optB88-vdW//r²SCAN+rVV10 run on OH-terminated amorphous SiO2 (4.1 OH nm⁻²), reaction O-H* + Ru(EtCp)2 → O-Ru(EtCp)* + EtCpH (Ru(EtCp)2 = bis(ethylcyclopentadienyl)ruthenium) at a full inhibitor layer of (3-aminopropyl)triethoxysilane (bound by APTES + H* → SiC7H18NO2* + C2H6O; 1.4 per nm²), cell footprint 1.45 nm² (remark: not checked against measurements; an unconfirmed saddle; one patch of a glass that a learned potential made; the slab has a lower form) finished: transition-state level, with the zero of energy at the separated reactants = 1.38 eV, reaction barrier from the adsorbed state = 2.51 eV
r²SCAN+rVV10 run on bare Ru(0001), reaction HfCp(NMe2)3 → C11H22HfN3* + H* (by C-H scission; HfCp(NMe2)3 = (cyclopentadienyl)tris(dimethylamido)hafnium) at a full inhibitor layer of methanesulfonic acid (bound by MeSO3H → CH3SO3* + ½ H2; 5.7 per nm²), 1.57 nm² cell (remark: not checked against measurements; a higher saddle may lie on the way; an inhibitor lifts off the surface, over an unknown barrier; includes a rearrangement of the surface; the inhibitors move aside, over an unknown barrier) finished: transition-state level, with the zero of energy at the separated reactants = 0.68 eV, reaction barrier from the adsorbed state = 1.45 eV, shift of the transition-state energy by the inhibitor, inhibited less uninhibited surface, each at its best site = 3.74 eV